{"compound": "SbTe3", "space_group": "Cmcm", "method": "r²SCAN+D4", "heat of formation [eV per atom]": 0.07}
{"compound": "hexagonal Pb₂Ni₃Si", "space_group": "P6₃/mmc", "method": "DFT-r2SCAN", "heat of formation [eV per atom]": -0.12}
{"compound": "Mg4NiO5", "space_group": "Fdd2", "method": "r²SCAN+U", "heat of formation [eV per atom]": -2.61}
{"compound": "triclinic Sn₄Y₁₅Cs₃Se₁₄", "space_group": "P-1", "method": "DFT-r2SCAN", "heat of formation [eV per atom]": -1.79}